ordered PbSe0.5Te0.5 (space group P4/mmm), uniaxial [110] strain of +0.75%; GGA-PBE (remark: doubtful: the gap is so narrow that the bands may be inverted); effective mass of electrons 0.14 m_0